{"compound": "(110)-oriented Sc5Ir4Ga surface", "space_group": "P4/mmm", "system": "6.8 Å thick", "method": "SG4", "theoretical band gap [eV]": 0.00}
{"compound": "RaCa2Sb2", "space_group": "P-3m1", "system": "sulfur substituting for antimony (S_{Sb}), 1 in every 12 substituted", "method": "HSE06", "theoretical maximum gap around the Fermi energy [eV]": 1.815, "theoretical HOMO-LUMO energy gap ΔEHL [eV]": 0.000}
{"compound": "Mg3CrN4", "space_group": "Pmn2_1", "system": "oxygen substituting for nitrogen (O_{N}) (site 2 of 3), 1 in every 16 substituted", "method": "HISS", "theoretical maximum gap around the Fermi energy [eV]": 2.820, "theoretical HOMO-LUMO energy gap ΔEHL [eV]": 2.820, "total magnetic moment per cell [μB]": 1, "maximum local spin moment [μB]": 0.900}
{"compound": "CaLaAg4Si4", "space_group": "P4/mmm", "system": "Ge substituting for Si (site 1 of 2), 1 in 16", "method": "HSE06", "D(E) averaged from about 0.4 eV below to about 0.4 eV above EF [states/eV per atom]": 0.227}